We ran DFT-PBEsol on a neutral missing aluminum atom (v_Al) (next to 6 Al and 6 Ti) in Ti3TaAl2N2 [P3m1, no. 156] (32-atom cell, from the pure elements) and found that its formation energy E_f is 3.30 eV. We ran DFT-PBEsol on Mg6STeSe4 [C2/m] and found that its harmonic average of the effective mass of holes over crystal directions is 0.368 mₑ, its shear modulus (VRH average) is 42.63 GPa, its Young's modulus (Voigt–Reuss–Hill average) is 104.5 GPa, its highest zone-center phonon frequency of the computed cell is 328.0 1/cm, its mixing enthalpy with respect to C2/m Mg6SSe5 and C2/m Mg6STe5 is 15.23 meV atom⁻¹ and its isotropic Poisson ratio (VRH) is 0.226. When the (1 0 1) facet of RbIF [I4/mmm, no. 139] (8.1 Å film) is calculated with DFT-PBEsol, the E_vac − E_CBM is 2.69 eV. We ran BEEF-vdW on the (1 0 0) facet of MgHg4Se5 [I-4m2, no. 119] (8.7 Å film) (remark: doubtful: it includes the strain energy of another functional's geometry) and found that its γ_surf is 0.22 J m-2. We ran PBEsol+DMFT on a neutral missing sulfur atom (Va_S) (site 4 of 4) in VMo2TaS8 [P-6m2, no. 187] (36-atom cell) and found that its long-time d-shell moment in the paramagnet (maximum over sites) is 0.763 μ_B and its largest instantaneous d-electron local moment is 1.914 μ_B. When a neutral aluminum-on-manganese antisite defect (Al_Mn) in LaMn2Al2C [P4/mmm, no. 123] (24-atom cell) is calculated with hybrid DFT (HSE06) (remark: doubtful: the result may owe much to the strain of another method's geometry), the electronic density of states near the Fermi level (within about 0.4 eV) is 0.305 states/eV per atom, the spin polarization near the Fermi level is 1.61 %, the total spin moment per cell is 18.02 μ_B and the maximum local spin moment is 2.988 μ_B. When the (1 1 0) facet of double perovskite NaBa2O6I (11.7 Å film) is calculated with hybrid DFT (HSE06), the E_vac − E_CBM is 2.59 eV. When Sn2GeSi3N8 [Cc, no. 9] is calculated with r²SCAN+D3(BJ) (remark: doubtful: it includes the strain energy of another functional's geometry), the formation enthalpy is -0.61 eV atom⁻¹.